{"compound": "orthorhombic LuAlB4", "space_group": "No. 55", "method": "DFT (r2SCAN)", "elastic modulus c11 [GPa]": 525, "elastic modulus c12 [GPa]": 74.3, "elastic modulus c13 [GPa]": 40.6, "elastic modulus c22 [GPa]": 524, "elastic modulus c23 [GPa]": 46.8, "elastic modulus c33 [GPa]": 355}
{"compound": "FeSnF4", "space_group": "P21/c", "method": "r²SCAN+U", "F 2p orbital occupancy per atom": 5.7, "occupied F 2p band centre relative to the VBM [eV]": -5.19}
{"compound": "monoclinic Sc2Nb2C3", "space_group": "No. 12", "method": "DFT (r2SCAN)", "mean net atomic charge of Sc from Bader analysis [e]": 1.55, "mean net atomic charge of Nb from Bader analysis [e]": 1.39, "mean net atomic charge of C from Bader analysis [e]": -1.96}
{"compound": "tetragonal LaV2Ir2", "space_group": "No. 139", "method": "DFT (r2SCAN)", "real dielectric function ε_1(633 nm)": 3.5, "imaginary permittivity ε″ at 633 nm": 24}
{"compound": "tetragonal Li2EuHfF8", "space_group": "No. 82", "method": "DFT (r2SCAN)", "NN Li–F separation [Å]": 1.90, "NN Hf–F separation [Å]": 2.07, "NN Eu–F separation [Å]": 2.43}
{"compound": "triclinic C15H11BrN2O", "space_group": "No. 2", "method": "r²SCAN+rVV10", "calculated direct band gap [eV]": 3.10}
{"compound": "orthorhombic YRhIr2B2", "space_group": "No. 65", "method": "DFT (r2SCAN)", "ρλ figure of merit along the worst transport axis [×10⁻¹⁶ Ω m²]": 30.5}
{"compound": "monoclinic Ba4LaRu3O12", "space_group": "No. 8", "method": "DFT (r2SCAN)", "E_hull [meV per atom]": 5, "cohesion energy [eV per atom]": 5.60, "volumetric mass density [g/cm³]": 6.45}
{"compound": "tetragonal Li2HgSiTe4", "space_group": "No. 121", "method": "r²SCAN+rVV10", "ΔH_f [eV per atom]": -0.51}
{"compound": "CuNpBr6", "space_group": "C2", "method": "r²SCAN+rVV10", "cell volume per atom [Å3/atom]": 31.9}
{"compound": "tetragonal GaRhTaO6", "space_group": "No. 102", "method": "DFT (r2SCAN)", "Ta 5d orbital occupancy per atom": 2.3, "occupied Ta 5d band centre relative to the VBM [eV]": -4.80, "O 2p orbital occupancy per atom": 4.9, "occupied O 2p band centre relative to the VBM [eV]": -3.67}
{"compound": "orthorhombic Ba3Sc(CO3)F7", "space_group": "No. 63", "method": "DFT (r2SCAN)", "elastic modulus c11 [GPa]": 105, "elastic modulus c12 [GPa]": 62.0, "elastic modulus c13 [GPa]": 41.2, "elastic modulus c22 [GPa]": 87.0, "elastic modulus c23 [GPa]": 52.6, "elastic modulus c33 [GPa]": 78.3}